Simulation summary

- clean TiN(100) surface, tricarbonyl(trimethylenemethane)ruthenium adsorbed on a full inhibitor layer of 1,3-diisopropylimidazol-2-ylidene (bound by IiPr → C9H15N2* + ½ H2; 1.7 per nm²), less one molecule per cell,, 1.78 nm² cell: optB88-vdW//r2SCAN+rVV10 (remark: not checked against measurements) adsorption energy of the intact molecule, negative when bound -1.35 eV
- bare cobalt(0001), tricarbonyl(cycloheptatriene)molybdenum adsorbed, 0.84 nm² cell: RPBE//r2SCAN+rVV10 (remark: not checked against measurements) adsorption energy of the intact molecule, negative when bound 0.18 eV
- a-Al2O3 (7.2 OH/nm²), bis(acetylacetonato)dioxomolybdenum adsorbed on a full inhibitor layer of acetic acid (bound by AcOH + OH* → C2H3O2* + H2O; 5.4 per nm²), less one molecule per cell,, 1.11 nm² cell: rev-vdW-DF2//r2SCAN+rVV10 (remark: not checked against measurements; one patch of a glass that a learned potential made; the reference layer relaxed to a lower form; the slab has a lower form) adsorption energy of the intact molecule, negative when bound -0.88 eV
- bare Cu(111), bis(cyclopentadienyl)dimethylhafnium adsorbed on a full inhibitor layer of acetylacetone (enol) (bound by Hacac → C5H7O2* + ½ H2; 2.7 per nm²), 1.48 nm² cell: optB88-vdW//r2SCAN+rVV10 (remark: not checked against measurements) adsorption energy of the intact molecule, negative when bound -0.86 eV
- bare tungsten(110), pentakis(dimethylamido)tantalum adsorbed on a full inhibitor layer of butanethiol (bound by BuSH → C4H9S* + ½ H2; 6.1 per nm²), less one molecule per cell,, 1.48 nm² cell: optB88-vdW//r2SCAN+rVV10 (remark: not checked against measurements; the reference layer relaxed to a lower form) adsorption energy of the intact molecule, negative when bound -0.90 eV
- a-HfO2 (6.7 OH/nm²), bis(tert-butylimido)bis(dimethylamido)molybdenum adsorbed, 2.39 nm² cell: r2SCAN+rVV10 (remark: not checked against measurements; one patch of a glass that a learned potential made) adsorption energy of the intact molecule, negative when bound -1.70 eV
- (0001)-oriented wurtzite ZnO with a hydroxyl-terminated surface carrying 5.6 bridged OH groups/nm², MoCl5 adsorbed on a full inhibitor layer of aniline (bound by aniline + OH* → C6H6N* + H2O; 4.9 per nm²), less one molecule per cell,, 1.44 nm² cell: rev-vdW-DF2//r2SCAN+rVV10 (remark: not checked against measurements; the adsorbed precursor is ionized, so this holds only at about one per cell; the polar slab has an unscreened field) adsorption energy of the intact molecule, negative when bound -0.83 eV
- distorted cubic TaN(100), bare, MoO2Cl2 adsorbed on a full inhibitor layer of aniline (bound by aniline → C6H6N* + ½ H2; 3.9 per nm²), less one molecule per cell,, 1.54 nm² cell: optB88-vdW//r2SCAN+rVV10 (remark: not checked against measurements; its electronic state is in doubt; the ideal slab's distortion is peculiar to this cell) adsorption energy of the intact molecule, negative when bound -5.42 eV
- bare ruthenium(0001), tricarbonyl(trimethylenemethane)ruthenium adsorbed on a full inhibitor layer of (dimethylamino)dimethyl(octyl)silane (bound by SiMe2(nOct)(NMe2) → SiC12H28N* + ½ H2; 1.9 per nm²), 1.57 nm² cell: r2SCAN+rVV10 (remark: not checked against measurements; it binds more strongly between the inhibitors) adsorption energy of the intact molecule, negative when bound -1.01 eV
- bare Mo(110), MoO2Br2 adsorbed on a full inhibitor layer of butanethiol (bound by BuSH → C4H9S* + ½ H2; 5.9 per nm²), 1.54 nm² cell: r2SCAN+rVV10 (remark: not checked against measurements; it binds more strongly between the inhibitors; the adsorbed precursor is ionized, so this holds only at about one per cell) adsorption energy of the intact molecule, negative when bound -0.83 eV
- Si(110), with one H on each top Si atom, MoCl5 adsorbed, 1.25 nm² cell: optB88-vdW//r2SCAN+rVV10 (remark: not checked against measurements) adsorption energy of the intact molecule, negative when bound -0.64 eV
- bare Rh(111), MoO2Cl2 adsorbed, 0.99 nm² cell: optB88-vdW//r2SCAN+rVV10 (remark: not checked against measurements; its electronic state is in doubt; r2SCAN+rVV10's magnetism here may be an artefact) adsorption energy of the intact molecule, negative when bound -1.79 eV
- clean C54-TiSi2(001), MoO2Cl2 adsorbed on a full inhibitor layer of butylphosphonic acid (bound by BuPO3H2 → PC4H10O3* + H*; 3.8 per nm²), less one molecule per cell,, 1.57 nm² cell: r2SCAN+rVV10 (remark: not checked against measurements; includes a rearrangement of the surface; the slab has a lower form) adsorption energy of the intact molecule, negative when bound -1.57 eV
- amorphous TiO2, 4.1 OH per nm², after the RuCpEt(CO)2 reaction O-H* + RuCpEt(CO)2 → O-Ru(C5H5)(CO)2* + C2H6, H2 adsorbed, 1.46 nm² cell: rev-vdW-DF2//r2SCAN+rVV10 (remark: not checked against measurements; one patch of a glass that a learned potential made) adsorption energy of the intact molecule, negative when bound -0.08 eV
- amorphous Si3N4 with 4.3 NH2 and 4.3 NH per nm², carrying the product of N-H* + MoO2(acac)2 → N-MoO2(acac)* + Hacac, H2 adsorbed, 2.33 nm² cell: r2SCAN+rVV10 (remark: not checked against measurements; one patch of a glass that a learned potential made; the precursor's own reaction is doubtful; the reference surface relaxed to a lower form; the slab has a lower form) adsorption energy of the intact molecule, negative when bound -0.06 eV
- a-SiO2 (4.1 OH/nm²), dicarbonyl(cyclopentadienyl)(ethyl)ruthenium adsorbed on a full inhibitor layer of acetic acid (bound by AcOH + OH* → C2H3O2* + H2O; 3.4 per nm²), 1.45 nm² cell: optB88-vdW//r2SCAN+rVV10 (remark: not checked against measurements; one patch of a glass that a learned potential made; the slab has a lower form) adsorption energy of the intact molecule, negative when bound -0.95 eV